Q: What does RPBE//r²SCAN+rVV10 give for the etch step (*O)SiF3 + HF(g) + NH3(g) → *OH + NH3(g) + SiF4(g) (HF breaking the last Si-O back bond, with NH3 as the proton's relay; once the site has reacted with 2 HF) on a-SiO2 with 4.1 F atoms/nm² (at the Si that starts bonded to F at 1.56, F at 1.57, F at 1.57 and O at 1.60 Å, whose 1.60 Å bond breaks, 1.45 nm² cell) (remark: r2SCAN+rVV10 missed its lab check on barriers; a barrierless path may exist; a higher saddle may lie on the way; one patch of a glass that a learned potential made; one site of one small amorphous model; the saddle covers only a later part of the step; the surface is metastable, as it has a lower form)?
A: The ETS (relative to separated reactants) is 0.31 eV.

Q: What does DFT (r2SCAN) give for a Ga atom (bonded to 5 O; 2.97 Å from the defect) at interstitial H (charge +1; as a hydroxyl; nearest metals Ga at 2.4 Å, Ga at 2.4 Å, Ga at 3.0 Å, Ga at 3.1 Å and In at 3.4 Å) in amorphous In-Ga oxide (In:Ga = 1:2) (remark: such values missed their lab check; a learned potential made the glass)?
A: The ⁷¹Ga C_Q is 14.2 MHz and the EFG asymmetry parameter η is 0.60.

Q: What does transition-state theory with Eckart tunneling on PBE0-D3(BJ)//ωB97X-D3(BJ) give for the gas-phase oxidative addition WCp2 + H2S → WHCp2(SH) (remark: the same calculation in ωB97M-V missed its lab check on rates; part of the path wasn't followed, so the barrier may be higher; needs a change of spin, so may be far slower; may be far slower at low pressure; a path in another spin may be far faster; strong spin-orbit coupling is left out)?
A: The triplet-channel log₁₀[k∞(100 °C)/(cm³ molecule⁻¹ s⁻¹)] is -15.8, the triplet-channel log₁₀[k∞(200 °C)/(cm³ molecule⁻¹ s⁻¹)] is -15.2, the triplet-channel log₁₀[k∞(300 °C)/(cm³ molecule⁻¹ s⁻¹)] is -14.8 and the triplet-channel log₁₀[k∞(400 °C)/(cm³ molecule⁻¹ s⁻¹)] is -14.4.

Task: estimate the DFT (r2SCAN) result for an O atom (bonded to 1 In and 3 Zn; 3.52 Å from the defect) at an O vacancy (charge +2; the missing O was bonded to 5 Zn; nearest metals Zn at 2.0 Å, Zn at 2.1 Å, Zn at 2.1 Å, Zn at 2.5 Å and Zn at 2.5 Å) in a-InZnO (In:Zn = 1:2) (remark: such values missed their lab check; a learned potential made the glass; includes a lasting rearrangement of the glass).
Answer: ¹⁷O quadrupole coupling constant (C_Q) 2.39 MHz and EFG asymmetry parameter η 0.62

Task: estimate the DFT (r2SCAN) result for an O atom (bonded to 2 Ga and 1 Zn; 3.37 Å from the defect) at interstitial H (charge +1; as a hydroxyl; nearest metals Zn at 2.3 Å, Ga at 2.6 Å, Ga at 2.6 Å, Zn at 2.6 Å and Zn at 2.7 Å) in a-GaZnO (Ga:Zn = 1:1) (remark: not checked against measurements; a learned potential made the glass; without the cell's charged background, about 0.2 eV higher per unit of positive charge; with the core hole its sign may differ).
Answer: O 1s binding energy shift without final-state effects, relative to the O average in the defect-free film 0.28 eV and initial-state ΔBE(O 1s) vs. the same atom without the defect 0.16 eV

Task: estimate the LAK on r²SCAN geometries result for a Ga atom (neighbours O at 1.85, 1.87 and 1.87 Å; nearest metal Ga at 2.66 Å; 1.19 Å from the defect) with the most spin in its sphere at an O vacancy with one H 3.0 Å away (charge 0; as H on metal; the missing O was bonded to 3 Ga; the metals nearest to the vacant site are Ga at 1.2 Å, Ga at 1.8 Å, Ga at 2.5 Å, Ga at 3.1 Å and Ga at 3.2 Å) in glassy Ga2O3 (remark: a learned potential made the glass; this form is never the stable one in HSE06).
Answer: s-orbital spin population in the atom's PAW sphere 0.123 electrons, spin-up minus spin-down p occupancy of the atom's PAW sphere 0.128 electrons and d contribution to the atomic spin moment inside the PAW sphere 0.008 electrons

Q: What does r²SCAN-D4/SMD//B3LYP-D4 with no outer waters give for the aqueous conversion of [Ag(C2HO4)(H2O)2] (distorted T-shaped, singlet, ligand bound by 1 carboxyl O, protonated at carboxyl O) to [Ag(C2HO4)(H2O)] (linear, singlet, ligand bound by 1 carboxyl O, protonated at carboxyl O) (balanced by liquid water; ligand, in any protonation state: oxalate) (remark: not checked against measurements)?
A: The ΔG°(25 °C) is 0.3 kJ mol⁻¹.

Task: estimate the HSE06 ΔSCF result for a Hf atom (bonded to 1 H at 1.90 Å and 6 O at 1.98 to 2.50 Å; bonded to the added H; 3.5 Å into the amorphous HfO2 from the interface) at interstitial H (charge -1; 2.9 Å into the amorphous HfO2 from the interface) in a stack of a-HfO2 on a-SiO2 (remark: atoms' shifts narrowly missed their lab check; one small model of the interface; includes a wider rearrangement of the stack; the frozen core made Hf's shifts 21% too large in test molecules).
Answer: Hf 4f core-level shift relative to the same atom in the defect-free structure -0.48 eV

Q: What does r²SCAN-D4//ωB97X-D3(BJ) give for the gas-phase proton-transfer reaction SiH2I2 + CH3CH2OH → SiHI2OCH2CH3 + H2?
A: The enthalpy of reaction at 298 K is -107.8 kJ mol⁻¹.

Q: What does optB86b-vdW on r²SCAN geometries give for Ag migration by the vacancy mechanism in HfC (Fm-3m) (on Hf's site, paired with a vacancy of Hf) (remark: not checked against measurements)?
A: The Eb(solute–vacancy), with Eb > 0 for attraction is 3.04 eV.

Task: estimate the PBEsol ΔSCF on r²SCAN+rVV10 geometries result for a C atom (bonded to 2 C and F) of intact adsorbed hexafluorobutadiene on OH-terminated m-ZrO2(-111) (4.5 bridging OH nm⁻²) (coverage 0.75 per nm²) (remark: not checked against measurements).
Answer: ΔEB(C 1s) relative to C(2 C, F) in gaseous C4F6 -2.38 eV

Task: estimate the r²SCAN+rVV10 + harmonic transition-state theory on rescaled rev-vdW-DF2 geometries and vibrations result for inward hopping of B at the Si termination of ZrSi2(021) (axes c < a < b, 1.6 B atoms/nm², from its most stable site on the surface to that up to 2.58 Å deep) (remark: not checked against measurements; the saddle leads to a state with a displaced host atom).
Answer: log₁₀ rate constant (s⁻¹) at 200 °C -1.8, log₁₀ rate constant (s⁻¹) at 300 °C 0.8 and log₁₀ rate constant (s⁻¹) at 400 °C 2.7

Q: What does G0W0@ωB97X-D3(BJ)//ωB97X-D3(BJ) give for gaseous NiHI (name: hydridoiodonickel) (remark: not checked against measurements)?
A: The binding energy of occupied level 1, counted from the highest, with levels of like energy grouped is 9.7 eV, the binding energy of occupied level 2, counted from the highest, with levels of like energy grouped is 9.7 eV, the binding energy of occupied level 3, counted from the highest, with levels of like energy grouped is 9.8 eV, the binding energy of occupied level 4, counted from the highest, with levels of like energy grouped is 10.5 eV, the binding energy of occupied level 5, counted from the highest, with levels of like energy grouped is 10.6 eV and the binding energy of occupied level 6, counted from the highest, with levels of like energy grouped is 11.9 eV.

Q: What does r²SCAN on r²SCAN+rVV10 geometries give for a C atom (in C2H6N; bonded to 3 H and N; one of 2 alike) of reacted Ti(NMe2)4 (split into C6H18FN3Ti (with F from the slab, with no bond to the surface) and C2H6N (on Si)) on F–Si(100)(2×1) with one Si–F bond per dimer atom (coverage 0.85 per nm²) (remark: other products may be lower)?
A: The ground-state Bader charge of C is 0.37 e, the final-state Bader charge of C, including the core-hole charge is -0.78 e, the adsorbate's uptake of Bader electrons in response to core ionisation (overstates the charge transfer) is 0.16 and the range of initial-state C 1s core-level shifts among like atoms (max − min) is 0.12 eV.

Task: estimate the DFT (r2SCAN) result for the substitutional-interstitial Mn-C pair (Mn on the Ir site) in Ir (Fm-3m, no. 225) (108-site supercell, 4.32 Å apart, sharing 1 host neighbour, C beside 6 Ir).
Answer: shortest C-Ir interatomic distance 2.03 Å

Q: What does RPBE give for a single silver adatom on copper (111) subjected to 3% in-plane biaxial compression (remark: not checked against measurements)?
A: The lowest hopping diffusion barrier is 0.026 eV.

Task: estimate the PBEsol on HSE06 geometries result for the Mg-Sc pair (Mg_Hf–Sc_Hf) in monoclinic HfO2 (charge 0, spin 1/2, about C1 symmetry, nucleus: Sc with 7 O at 2.10 to 2.28 Å, part of the defect, 2.28 Å from the atom with the most spin) (remark: not checked against measurements).
Answer: CQ(⁴⁵Sc) -16.0 MHz

Task: estimate the ωB97X-D3(BJ) result for the gas-phase protolysis Pt(acac)2 + (CH3)3CNH2 → Pt((CH3)3CNH)(acac) + Hacac (Hacac: acetylacetone (enol), acac: acetylacetonate).
Answer: entropy of reaction at 298 K and 1 bar 34.7 J/(mol K) and zero-point energy correction to the reaction enthalpy -3.3 kJ mol⁻¹

Q: What does DFT (r2SCAN) give for Zn/W co-substituted Pca2₁ ZrO2 (Zn on 6.25% of cation sites, W on 6.25% of cation sites) (stress-free, one quasi-random Zr28Zn2W2O64 cell, single domain, axis 1 the long one and 3 along the polarization as counted from fluorite) (remark: not checked against measurements)?
A: The e33 piezoelectric coefficient is -1.93 C/m², the e31 piezoelectric coefficient is -3.28 C/m², the e32 piezoelectric coefficient is -2.40 C/m², the e15 piezoelectric coefficient is -0.44 C/m² and the e24 piezoelectric coefficient is 0.71 C/m².

Q: What does r²SCAN+rVV10 give for antipolar orthorhombic (Pbca) Hf0.5Zr0.5O2 with Ce on 12.5% of the cation sites (clamped to the polar phase's (001) plane at +2% biaxial strain, in its own lowest orientation, one quasi-random Hf14Zr14Ce4O64 cell)?
A: The crystal volume per cation-sublattice site is 34.96 Å³ and the in-plane film stress, averaged over the two in-plane directions (tensile > 0) is 7.1 GPa.

Task: estimate the HSE06 on r²SCAN+rVV10 geometries result for the antipolar Pbca phase of HfO2 with Nd substituted on 6.25% of the cation sites and 1.56% of the O sites vacant for charge compensation (clamped to the polar phase's (111) plane at -2% biaxial strain, in its own lowest orientation, one quasi-random Hf30Nd2O63 cell) (remark: not checked against measurements; 4f levels left out).
Answer: ΔE_HOMO relative to the polar Pca2_1 film, aligned at the anions -0.06 eV and conduction-band offset relative to the polar Pca21 film (anion-aligned) -0.41 eV

Task: estimate the RPBE//rev-vdW-DF2 result for the reaction Cu(hfac)(vtms)(g) + 2 Al(C2H5)3(g) → CuAl(s) + Al(C2H5)2(hfac)(g) + vtms(g) + 2 C2H4(g) + 2 C2H6(g) (hfac: hexafluoroacetylacetonate, vtms: vinyltrimethylsilane, SiC5H12) (remark: this method missed its lab check, putting depositions too far uphill).
Answer: reaction energy (electronic) -2.31 eV, reaction free energy at 200 °C with each gas at 1 bar -4.17 eV, reaction free energy at 300 °C with each gas at 1 bar -4.53 eV and reaction free energy at 400 °C with each gas at 1 bar -4.89 eV

Q: What does hybrid DFT (HSE06) give for interstitial O near SiO2 on the (0001) and (000-1) faces of 4H-SiC (4.9 Å into the 4H-SiC from interface 2, the C face, (000-1), of 4H-SiC against SiO2, bonded to 1 C + 2 Si at charge +2, bonded to 3 Si at charge -2) (remark: one site in one model; one charge is only metastable; this method missed its lab check)?
A: The Franck–Condon level for -1 → 0 above the valence band top of 4H-SiC is 2.98 eV, the E_relax after vertical transition (-1 → 0) is 0.44 eV and the mass-weighted displacement ΔQ between charge states 0 and -1 is 1.0 amu^½ Å.

Task: estimate the harmonic transition-state theory on optB88-vdW//rev-vdW-DF2 result for the splitting of CH2C(C)CH2* into CH2CC* and CH2* on the NiAl(100) surface with aluminum as the outermost layer (remark: the same calculation in rev-vdW-DF2 missed its lab check on barriers).
Answer: log₁₀ of the forward rate constant kf (s⁻¹) at 200 °C -4.7, log₁₀ of the forward rate constant kf (s⁻¹) at 300 °C -1.4, log₁₀ of the forward rate constant kf (s⁻¹) at 400 °C 0.8 and log10(k_rev/s⁻¹) at 300 °C, per site at unit coverages -1.6

Task: estimate the ωB97M-V/C-PCM//B3LYP-D4 result for hydrolytic cleavage of the tungsten–oxygen bond of the WO3 model compound WO2(OH)-OWO2OH by H2O in an aqueous medium (1 further explicit water, in pure water, hydrolysis) (remark: this method missed its lab check; includes the metal's uptake of water; the metal may hold too few waters; forms with a further bridge, which can be much lower, were left out).
Answer: ΔGRC relative to isolated reactants (T = 25 °C) -33.5 kJ mol⁻¹, ΔG(separated reactants → TS) at 25 °C for W–O rupture -8.2 kJ mol⁻¹ and ΔGPC relative to isolated reactants (T = 25 °C) 9.5 kJ mol⁻¹

Q: What does hybrid DFT (HSE06) give for the N-vacancy pair (N_O–V_Mg) in magnesium oxide MgO (charge +1, spin 1, about Cs symmetry, nucleus: O with 6 Mg at 2.09 to 2.18 Å, 2.81 Å from the atom with the most spin, mean of 2 alike)?
A: The smallest-magnitude principal value of the ¹⁷O hyperfine tensor is 0.57 MHz, the ¹⁷O A-tensor eigenvalue of intermediate magnitude is 0.76 MHz, the ¹⁷O A-tensor eigenvalue of largest magnitude is -4.55 MHz and the core-polarization contribution to the ¹⁷O isotropic hyperfine coupling constant is 1.18 MHz.

Task: estimate the RPBE on r²SCAN geometries result for migration of the Al vacancy in Pt-Al compound PtAl2 (Fm-3m, no. 225) (self-diffusion) (remark: not checked against measurements; activation energies built on it missed their lab check).
Answer: migration barrier in all three dimensions 0.91 eV

Q: What does r²SCAN+rVV10 give for GaN(10-10) carrying 8.1 × 10¹⁴ HF cm⁻² on a termination of one OH per top Ga and one H per top N (0.99 nm² cell) (remark: a rebuilt layer, which a real surface needn't reach)?
A: The ⟨q_Bader⟩, added H, CN_N = 1 is 0.47 e and the average H–N distance for added H with 1 bonded N neighbours is 1.026 Å.

Task: estimate the LAK on r²SCAN geometries result for a Ga atom (bonded to 4 O; 2.72 Å from the defect) at interstitial H (charge -1; as a hydroxyl; nearest metals Zn at 2.5 Å, Zn at 2.6 Å, Ga at 2.7 Å, Zn at 2.7 Å and Ga at 2.7 Å) in a-GaZnO (Ga:Zn = 1:2) (remark: such values missed their lab check; a learned potential made the glass; metals trap two of the electrons, and in HSE06 such forms are almost never as stable as charge +1; includes a lasting rearrangement of the glass).
Answer: ⁷¹Ga C_Q 19.0 MHz

Q: What does DFT (r2SCAN) give for an O atom (bonded to 3 In and 1 Zn; 2.88 Å from the defect) at interstitial H (charge -1; as H on metal; nearest metals In at 1.7 Å, Zn at 2.2 Å, Ga at 3.0 Å, In at 3.1 Å and In at 3.5 Å) in amorphous In-Ga-Zn oxide (In:Ga:Zn = 10:1:1) (remark: such values missed their lab check; a learned potential made the glass; usually not the lowest form at this charge; includes a lasting rearrangement of the glass)?
A: The ¹⁷O quadrupole coupling constant (C_Q) is 2.45 MHz and the EFG asymmetry parameter η is 0.46.

Q: What does optB88-vdW//rev-vdW-DF2 give for dissociation of adsorbed CH3OH into adsorbed CH3 and OH on Ru(10-15) with 1.8 cyclopentadienyl (Cp) per nm² already adsorbed (1.69 nm² cell) (remark: not checked against measurements)?
A: The energy change of the surface reaction, each species adsorbed on its own is -1.55 eV.

Task: estimate the DFT (PBEsol) result for the band of the symmetric N-H stretch of NH2 bonded to Hf (one mode per cell) at the reacting site before the step N-Hf(NH2)(NMe2)2* + NH3 → N-Hf(NH2)2(NMe2)* + HNMe2 (earlier: Hf(NMe2)4 binds at N-H and loses NMe2 as HNMe2, then NH3 replaces the grafted group's NMe2 with NH2, releasing HNMe2) on NH2/NH-terminated β-Si3N4(0001) (6.0 NH2 nm⁻², 6.0 NH nm⁻²) (1.5 nm² cell).
Answer: average length of the bonds undergoing the stretching vibration 1.023 Å